Calculated properties

formula, method, remark, result
"crystalline W3Y in contact with a-ZrO2, with 4.5 O/nm² at the interface", r²SCAN, a learned potential made the glass; this method failed its lab check, effective work function (EWF) 3.505 eV
AlSi3 on amorphous ZrO2, r²SCAN, a learned potential made the glass; this method failed a lab check: effective work function on HfO₂, effective work function (EWF) 3.712 eV
crystalline CrMo on amorphous Al2O3 with 4.5 O/nm² between them, r²SCAN, a learned potential made the glass; this method failed its lab check, effective work function (EWF) 4.318 eV
largely disordered Hf3Os on amorphous Al2O3 with 2 O/nm² between them, r²SCAN, a learned potential made the glass; this method failed its lab check, effective work function (EWF) 3.674 eV
"crystalline Ru3Pd in contact with a-ZrO2, with 4.5 O/nm² at the interface", r²SCAN, a learned potential made the glass; this method failed its lab check, effective work function (EWF) 5.186 eV
crystalline ScTaN2 in contact with a-ZrO2, r²SCAN, a learned potential made the glass; this method failed its lab check, effective work function (EWF) 3.493 eV
crystalline Os in contact with a-Al2O3, r²SCAN, a learned potential made the glass; this method failed its lab check, effective work function (EWF) 5.064 eV
"largely disordered IrZr in contact with a-HfO2, with 4.5 O/nm² at the interface", r²SCAN, a learned potential made the glass; this method failed its lab check, effective work function (EWF) 3.900 eV
Nb on amorphous HfO2, r²SCAN, a learned potential made the glass; this method failed a lab check: effective work function on HfO₂, effective work function (EWF) 3.738 eV
crystalline Nb3Zr in contact with a-HfO2, r²SCAN, a learned potential made the glass; this method failed its lab check, effective work function (EWF) 3.642 eV
Cu in contact with a-SiO2, r²SCAN, a learned potential made the glass, effective work function (EWF) 4.165 eV; metal work function after separation from the dielectric 4.370 eV; unrelaxed Wad 0.591 J/m²
Al3Y on amorphous HfO2, r²SCAN, a learned potential made the glass; this method failed a lab check: effective work function on HfO₂, effective work function (EWF) 3.404 eV
"largely disordered PtTi in contact with a-Al2O3, with 7 O/nm² at the interface", r²SCAN, a learned potential made the glass; this method failed its lab check, effective work function (EWF) 4.693 eV
crystalline Mo3HfN4 in contact with a-ZrO2, r²SCAN, a learned potential made the glass; this method failed its lab check, effective work function (EWF) 3.593 eV
"largely disordered Zr3Tl in contact with a-HfO2, with 7 O/nm² at the interface", r²SCAN, a learned potential made the glass; this method failed its lab check, effective work function (EWF) 3.481 eV
"largely disordered Al3Sr in contact with a-ZrO2, with 2 O/nm² at the interface", r²SCAN, a learned potential made the glass; this method failed its lab check, effective work function (EWF) 3.396 eV
largely disordered MgSr on amorphous Al2O3 with 7 O/nm² between them, r²SCAN, a learned potential made the glass; this method failed its lab check, effective work function (EWF) 3.180 eV
largely disordered IrZr on amorphous Al2O3 with 4.5 O/nm² between them, r²SCAN, a learned potential made the glass; this method failed its lab check, effective work function (EWF) 4.150 eV
NbTi on amorphous SiO2, r²SCAN, a learned potential made the glass, effective work function (EWF) 3.928 eV; metal work function after separation from the dielectric 3.618 eV; unrelaxed Wad 2.971 J/m²
AuLu in contact with a-SiO2, r²SCAN, a learned potential made the glass, effective work function (EWF) 3.629 eV; metal work function after separation from the dielectric 3.285 eV
"crystalline Nb3HfC4 in contact with a-ZrO2, with 4.5 O/nm² at the interface", r²SCAN, a learned potential made the glass; this method failed its lab check, effective work function (EWF) 3.852 eV
"crystalline W3Nb in contact with a-ZrO2, with 7 O/nm² at the interface", r²SCAN, a learned potential made the glass; this method failed its lab check, effective work function (EWF) 4.297 eV
crystalline Re3Zn on amorphous Al2O3, r²SCAN, a learned potential made the glass; this method failed its lab check, effective work function (EWF) 4.759 eV
"crystalline IrMo in contact with a-ZrO2, with 7 O/nm² at the interface", r²SCAN, a learned potential made the glass; this method failed its lab check, effective work function (EWF) 5.143 eV
"crystalline Hf3VN4 in contact with a-HfO2, with 7 O/nm² at the interface", r²SCAN, a learned potential made the glass; this method failed its lab check, effective work function (EWF) 4.570 eV
"largely disordered AlZr in contact with a-ZrO2, with 4.5 O/nm² at the interface", r²SCAN, a learned potential made the glass; this method failed its lab check, effective work function (EWF) 3.639 eV
"largely disordered Mg in contact with a-Al2O3, with 7 O/nm² at the interface", r²SCAN, a learned potential made the glass; this method failed its lab check, effective work function (EWF) 2.992 eV
"largely disordered Zn3Zr in contact with a-Al2O3, with 4.5 O/nm² at the interface", r²SCAN, a learned potential made the glass; this method failed its lab check, effective work function (EWF) 4.079 eV
"crystalline MoScN2 in contact with a-HfO2, with 2 O/nm² at the interface", r²SCAN, a learned potential made the glass; this method failed its lab check, effective work function (EWF) 4.725 eV
PtSi3 in contact with a-HfSiO4, r²SCAN, a learned potential made the glass; this method failed a lab check: effective work function on HfO₂, effective work function (EWF) 4.255 eV
CdOs in contact with a-HfO2, r²SCAN, a learned potential made the glass; this method failed a lab check: effective work function on HfO₂, effective work function (EWF) 3.833 eV
Al3Mn in contact with a-SiO2, r²SCAN, a learned potential made the glass, effective work function (EWF) 3.876 eV; metal work function after separation from the dielectric 4.215 eV; unrelaxed Wad 0.594 J/m²